[ωB97X-D3(BJ)] gaseous (CH2SiH3)2, name: 1,4-disilabutane: charge on each SiH₃ unit by Hirshfeld partitioning = 0.06 e, charge on each CH₂ unit by Hirshfeld partitioning = -0.06 e
[r²SCAN] InGaZnO₄ (P2/m, No. 10), Fe at an interstitial site (Feᵢ), with its cations ordered, in the lowest form on its migration path (remark: a rival form or path lies close; not checked against measurements): Ω_rel for q = +2 with EF at the valence-band maximum = 21.6 Å³, relaxation volume for q = +2, EF at the CBM = 28.0 Å³
[r²SCAN ΔSCF on r²SCAN+rVV10 geometries] dried amorphous SiO2, with strained, exposed Si and 1.4 free OH per nm², C atom (bonded to 3 H and C; 0.9 Å above the adsorbate-free surface's top heavy atom) of intact adsorbed iPrOH, coverage 0.69 per nm² (remark: not checked against measurements; one small patch, and a learned potential made the glass; the surface is metastable, as it has a lower form; at best metastable, as a reacted form is lower): core-level C 1s binding-energy shift (relative to C bonded to 3 H and C in gaseous iPrOH) = 0.68 eV, initial-state part of the C 1s shift (relative to C bonded to 3 H and C in gaseous iPrOH) = 1.45 eV, final-state (screening) part of the C 1s shift (relative to C bonded to 3 H and C in gaseous iPrOH) = -0.77 eV
[PBEsol + Landauer transport] bcc Mo(110) / 3 atomic planes of O-terminated monoclinic MoO2(010) / bcc Mo(110) junction, listed from the bottom up, matched at 12:3:12 surface cells, strained by up to 2.8%, each crystal's close-packed rows turned from the last one's by 12° then 12° (remark: the same calculation in r2SCAN missed its lab check on sharp joins of pure metals; an idealized interface; a layer is distorted or partly rebuilt; a lower structure may exist): RA product = 1.11 fΩ m², 1 − T̄ (T̄ = mean electron transmission probability) = 57.5 %, ballistic Landauer conductance per unit area = 0.5169 ×10¹⁵ S/m²